Simulation summary

| crystal | symmetry | system | functional | remark | result |
|---|---|---|---|---|---|
| clean Mo(110) | - | MoCl5 adsorbed on a full inhibitor layer of butanoic acid (bound by nPrCOOH → C4H7O* + O* + ½ H2; 3.9 per nm²), 1.54 nm² cell, gas at 10 Pa | transition-state theory on optB88-vdW//r²SCAN+rVV10 | not checked against measurements; the adsorbed precursor is ionized, so this holds only at about one per cell; with estimated vibrations | lg θeq for molecular adsorption at 400 °C, with no reactions considered -4.3 |
| AlB2-type Ga₂Ba | P6/mmm | r2SCAN structure | HSE06 + Boltzmann transport with a constant mean free path | the same calculation in r2SCAN missed its lab check; the mean Hall coefficient's sign depends on the scattering that is assumed; so anisotropic that a polycrystal's value can lie far from the mean | weak-field ordinary Hall coefficient at 295 K with the magnetic field along the a axis -17.5 ×10⁻¹⁰ m³/C; RH (ordinary, B → 0, B ∥ c, T = 295 K, negative if electron-like) 10.4 ×10⁻¹⁰ m³/C; ordinary RH at 295 K (low-field limit, directional average, negative if electron-like) -8.24 ×10⁻¹⁰ m³/C |
| polar orthorhombic (Pca21) HfO2 with uncompensated vacancies on 3.12% of the O sites | - | stress-free, Hf32O62 cell | LDA | not checked against measurements | Hill bulk modulus, BH 227 GPa; GH 117 GPa |
| the reaction Al(N(CH3)2)3F* → Al(N(CH3)2)3* + F* on Al/Ir-terminated IrAl(110) | - | - | harmonic transition-state theory on rev-vdW-DF2 | this method missed its lab check on barriers | log10 k_fwd (s⁻¹) at 200 °C 4.2; log10 k_fwd (s⁻¹) at 300 °C 5.9; log10 k_fwd (s⁻¹) at 400 °C 7.1; common logarithm of the rate constant of the back reaction in s⁻¹ per site, at 300 °C and unit coverages 7.4 |
| MoO₂Cl₂ + H₂O → MoO(OH)₂Cl₂ (addition, gas phase) | - | - | ωB97M-V//ωB97X-D3(BJ) | - | Eckart tunnelling correction κ for the highest-energy TS at 100 °C 5; Eckart tunnelling correction κ for the highest-energy TS at 200 °C 2.5; Eckart tunnelling correction κ for the highest-energy TS at 300 °C 1.8; Eckart tunnelling correction κ for the highest-energy TS at 400 °C 1.5 |
| amorphous In-Ga-Zn oxide (In:Ga:Zn = 3:1:1) | - | O atom (of a hydroxyl; neighbours Ga at 2.15 Å (which has 5 O), In at 2.16 Å (5 O); H at 0.967 Å; 0.97 Å from the defect) at interstitial H (charge +1; as a hydroxyl; nearest metals Ga at 2.6 Å, In at 2.6 Å, In at 2.6 Å, In at 3.0 Å and Zn at 3.2 Å) | r²SCAN with a full core hole | such values missed their lab check; a learned potential made the glass | change in oxygen K-edge X-ray absorption onset energy from that of the same atom without the defect 1.34 eV; O K-edge XAS spectral centroid relative to that of the same atom in the absence of the defect 0.65 eV |
| tungsten monocarbide | P6̄m2 | free-standing 0.87 nm diameter [0001] nanowire, 16 atoms per repeat, as W8C8, 300 K, current along the wire | r²SCAN | not checked against measurements; magnetic here, unlike the bulk, perhaps spuriously | ballistic Landauer conductance 6.38 G₀; Sharvin conductance per unit cross section GSh/A 0.840 ×10¹⁵ S/m²; (G_bal/A)/(G_bal/A)_bulk 3.79; ratio of electrical conductivity to that of the bulk for a common constant relaxation time 2.98; ratio of majority-spin to total ballistic conductance 55 % |
| bixbyite yttrium(III) oxide | - | Vac_O-N_O complex, in the lowest form on its migration path | HSE06 | a rival form or path lies close; not checked against measurements | trace of the relaxation volume tensor for q = +1, EF at the VBM 4.3 Å3; relaxation volume for q = +1, EF at the CBM 9.0 Å3 |
| hydroxyl-terminated bixbyite In₂O₃(111) (3.4 bridging OH nm⁻²) with an additional 3.4 HCl nm⁻² adsorbed | - | 1.78 nm² cell | rev-vdW-DF2//r²SCAN+rVV10 | a rebuilt layer, which a real surface needn't reach | change in the vacuum level from the unmodified surface, with potentials aligned deep in the slab 1.45 eV |
| hcp Ru(0001) roughened by 0.5 monolayer of its own atoms on random lattice sites | - | mean of 2 samples, 101 Å² surface cell | r²SCAN | not checked against measurements | fraction of reflected electrons with conserved in-plane wavevector 0.23; fraction of electrons reflected into a different band 0.60 |
| vitreous SiO₂ | - | one CO2 molecule | r²SCAN on r²SCAN+rVV10 geometries | not checked against measurements; a learned potential made the glass | energy barrier for permeation from the gas phase to the highest saddle point on the most favourable path through the glass, median across 5 simulation cells 0.93 eV; median diffusion barrier over 5 cells (highest point on the lowest-barrier path through the glass, relative to the lowest-energy site) 1.10 eV |
| gas-phase dissociative ionization e⁻ + Ru(dmae) → Ru⁺ + dmae + 2 e⁻ | - | dmae: 2-dimethylaminoethoxo | r²SCAN-D4//ωB97X-D3(BJ) | not checked against measurements; a ground state's spin is unsure; an atom's spin-orbit lowering may be too small | thermodynamic threshold energy at 0 K 10.57 eV |
| surface reaction MoO₂Cl₂* + SiH₃* ⟶ MoO₂Cl* + SiH₃Cl* on the Si-terminated tetragonal MoSi₂(112) slab | - | - | r²SCAN+rVV10//rev-vdW-DF2 | this method puts whole depositions too far uphill; the surface itself rearranges | energy of reaction with all species adsorbed separately 0.03 eV |
| 2H-WS2 | P63/mmc | Zn on W's site | HSE06 | a lower state may be missing | ZPL position for hole capture by a center of charge -2 1.09 eV; structural relaxation energy after a defect of charge -2 captures a hole 0.06 eV; photoluminescence peak energy for radiative recombination of a valence-band hole with the defect in charge state -2 1.03 eV; 300 K emission peak width (FWHM) for capture of a VBM hole by the -2 charge state 0.13 eV |
| gas-phase reaction Zn(iBu)Cl → ZnCl + iBu | - | - | a collision-limit estimate on CCSD(T)//PBE0-D3(BJ) | not checked against measurements | log10 of an upper bound on the high-pressure rate constant in s⁻¹ at 200 °C -16.2; log10 of an upper bound on the high-pressure rate constant in s⁻¹ at 300 °C -10.0; log10 of an upper bound on the high-pressure rate constant in s⁻¹ at 400 °C -5.7 |
| Pt_Si defect 3.0 Å beneath the Co/Si-terminated (100) surface of CoSi | - | - | r²SCAN+rVV10 on rescaled rev-vdW-DF2 geometries | the same calculation in rev-vdW-DF2 missed its lab check on pure metals; the slab may have a lower magnetic state | impurity segregation energy, E(this site) − E(same site type 4.4 Å deep) -0.08 eV |
| SiH₄ on OH/H-terminated GaN(101̄0), one OH per top Ga and one H per top N | - | coverage 1.01 per nm², intact | r²SCAN+rVV10 | - | surface preparation energy (distortion to the adsorption geometry) 0.01 eV; molecular deformation energy on adsorption 0.00 eV; interaction energy between the distorted adsorbate and distorted surface -0.34 eV; E_ads,nl (nonlocal dispersion part of the adsorption energy) -0.17 eV; change in zero-point vibrational energy on adsorption 0.05 eV; top harmonic vibrational wavenumber of the adsorbate 2240 1/cm |
| slab model of the monoclinic ZrO₂ (001) surface (P21/c, free-standing, 6 cation layers) | - | with 1 HCl taken up on each face per 27 Å² cell | one-shot HSE06 on r²SCAN+rVV10 orbitals and geometries | not checked against measurements; sensitive to the arrangement of H; the k-mesh can miss a band edge | higher of the two faces' vacuum levels minus the valence band edge energy 8.07 eV; ionization potential (IP) at the face with the lower vacuum level 8.03 eV; E_vac − E_CBM at the surface with the higher vacuum level 2.99 eV; electron affinity relative to the lower of the film's two vacuum levels 2.96 eV; calculated bandgap (counting any surface states) 5.07 eV |
| BF₃ adsorbed on Ir(111)-(2×2)-O with 0.25 ML O in fcc hollows | - | coverage 0.98 per nm², intact | rev-vdW-DF2 | not checked against measurements; a bond of the surface opens | adsorption energy (negative if bound) -0.27 eV |
| coherent Nb/TaC(100) film-substrate system, with Nb strained to the bare substrate | - | 1 monolayer | r²SCAN+rVV10 | - | electron work function 4.09 eV; shortest bond from the contact layer to a substrate C atom 2.07 Å; average Bader charge of the first-layer atoms 0.38 e; unsigned Hirshfeld spin moment per atom in the outermost layer 0.00 Bohr magnetons; d-band center of the top layer relative to the Fermi level 0.68 eV |
| gas-phase dissociative electron attachment e⁻ + SiF3(OtBu) → SiF3 + OtBu⁻ | - | - | ωB97M-V//ωB97X-D3(BJ) | not checked against measurements | thermodynamic threshold energy at 0 K 3.77 eV |
| P-doped 2H-MoTe₂ (P63/mmc, 6.25% of Te sites substituted, 1.6×10²¹ cm⁻³) | - | bulk layered crystal, periodic array of neutral dopants, at the undoped r2SCAN+rVV10 lattice, no spin-orbit coupling | r²SCAN on r²SCAN+rVV10 geometries | not checked against measurements; its carriers are neither clearly free nor bound | energy of the conduction valley at K relative to the band edge (undoped host) 0.139 eV; change on doping in the energy of the conduction valley at K relative to the band edge -0.134 eV; depth of the valence valley at K below the valence band edge (undoped host) 0.071 eV |
| neutral Ca atom interacting with a neutral Hg atom in vacuum | - | lowest electronic state found | scalar-relativistic r²SCAN | - | highest occupied orbital eigenvalue εH at 0.3 Å -5.03 eV; highest occupied orbital eigenvalue εH at 0.35 Å -4.54 eV; highest occupied orbital eigenvalue εH at 0.4 Å -4.48 eV; highest occupied orbital eigenvalue εH at 0.45 Å -1.56 eV; highest occupied orbital eigenvalue εH at 0.5 Å -3.02 eV; highest occupied orbital eigenvalue εH at 0.6 Å -3.69 eV |
| aluminium | Fm3̄m | cleavage through a sheet of interstitial F in the (111) plane, 3.63 F per nm² or 1 per 4 primitive cells of the plane, neutral cell, cut between atomic planes 2.30 Å apart | PBEsol on rescaled r²SCAN geometries | not checked against measurements | change in relaxed work of separation per F atom (bulk-to-surface segregation energy, negative if embrittling) -1.94 eV; relative change in relaxed work of separation with respect to the pure crystal -56.9 %; ideal work of separation to form two relaxed surfaces 0.843 J/m^2 |